Computed values

| Compound | Space group | Case | Theory | Result |
|---|---|---|---|---|
| Ti2CN | P4/mmm, tetragonal | +1.6% strain along the [100] axis, no transverse cell relaxation | PET-MAD-S 1.6 (machine-learned potential) | lowest zone-center optical phonon frequency (negative if imaginary) 247.5 cm⁻¹ |
| Ti3Nb3Al2C4 | P3m1, trigonal | - | SevenNet-l3i5 (machine-learned potential) | lowest zone-center optical phonon frequency (negative if imaginary) 49.02 cm⁻¹ |
| LiInO2 (lithium indium oxide) | I41/amd, tetragonal | ε_[001] = +2%, uniaxial | DFT-PBEsol | lowest zone-center optical phonon frequency (negative if imaginary) 123.4 cm⁻¹ |
| PdSeS | Pca21, orthorhombic | +0.75% isotropic strain within the (001) plane | rVV10 | lowest zone-center optical phonon frequency (negative if imaginary) 25.62 cm⁻¹ |
| CuInSe2 (copper indium diselenide) | P3m1, trigonal | - | vdW-DF-cx | lowest zone-center optical phonon frequency (negative if imaginary) 33.96 cm⁻¹ |
| Zn2NCl | P3m1, trigonal | - | DFT (LDA) | lowest zone-center optical phonon frequency (negative if imaginary) 70.67 cm⁻¹ |
| ZrS2 | P-3m1 | - | vdW-DF2 | lowest zone-center optical phonon frequency (negative if imaginary) 115.5 cm⁻¹ |
| NbAu | P4/nmm, tetragonal | - | MACE-MPA-0 (machine-learned potential) | lowest zone-center optical phonon frequency (negative if imaginary) 43.56 cm⁻¹ |
| Cu2CaSiTe4 | I-42m, tetragonal | - | PET-OMAD-S (machine-learned potential) | lowest zone-center optical phonon frequency (negative if imaginary) 22.47 cm⁻¹ |
| TiNbN2 | C2/m, monoclinic | - | PET-OMAD-S (machine-learned potential) | lowest zone-center optical phonon frequency (negative if imaginary) -87.51 cm⁻¹ |
| A15 Ta3Au | - | - | PET-OMat-S (machine-learned potential) | lowest zone-center optical phonon frequency (negative if imaginary) 60.37 cm⁻¹ |
| ordered AlSb0.5As0.5 | P3m1, trigonal | at the lattice parameters of Ga2SbAs | PET-OMat-S (machine-learned potential) | lowest zone-center optical phonon frequency (negative if imaginary) 59.43 cm⁻¹ |
| ordered Mg0.5Zn0.5O | P-4m2, tetragonal | strained +3.6% in shear between [110] and [001] | PET-OMat-S (machine-learned potential) | lowest zone-center optical phonon frequency (negative if imaginary) 110.7 cm⁻¹ |
| MgSnN2 (magnesium tin nitride) | P3m1, trigonal | - | PET-OMat-S+D3(BJ) (machine-learned potential) | lowest zone-center optical phonon frequency (negative if imaginary) 127.2 cm⁻¹ |
| HfNbC2 | P4/mmm | -0.8% biaxial strain in the (100) plane | DFT-PBE | lowest zone-center optical phonon frequency (negative if imaginary) 188.2 cm⁻¹ |
| LaZrNO2 | Pmma | - | DFT-PBEsol | lowest zone-center optical phonon frequency (negative if imaginary) -238.5 cm⁻¹ |
| HfVO4 | P-4m2 | - | DFT-PBE | lowest zone-center optical phonon frequency (negative if imaginary) -155.9 cm⁻¹ |
| ordered Ga1.5Al0.5NP | Cmm2, orthorhombic | - | DFT-PBEsol | lowest zone-center optical phonon frequency (negative if imaginary) 121.3 cm⁻¹ |
| RuCoAl2 | P4/mmm, tetragonal | strained +2.25% in shear between [110] and [001] | MACE-MPA-0 (machine-learned potential) | lowest zone-center optical phonon frequency (negative if imaginary) 165.0 cm⁻¹ |
| LuInGa2O6 | P-3m1, trigonal | - | DFT-PBEsol | lowest zone-center optical phonon frequency (negative if imaginary) 77.93 cm⁻¹ |
| TaTe2 (tantalum ditelluride) | - | nanosheet | optB86b-vdW | lowest zone-center optical phonon frequency (negative if imaginary) 106.5 cm⁻¹ |
| Na3AgS2 | Ibam | +1% biaxial strain in the (001) plane, other dimensions held | DFT-PBEsol | lowest zone-center optical phonon frequency (negative if imaginary) 22.68 cm⁻¹; mean electronic dielectric constant ε_∞ 4.159; mean long-wavelength refractive index 2.039 |
| CdFeO2 | P4/mmm, tetragonal | - | DFT (LDA) | lowest zone-center optical phonon frequency (negative if imaginary) 121.4 cm⁻¹ |
| Sn4S7Se | R3m | - | DFT-PBE | lowest zone-center optical phonon frequency (negative if imaginary) 57.45 cm⁻¹ |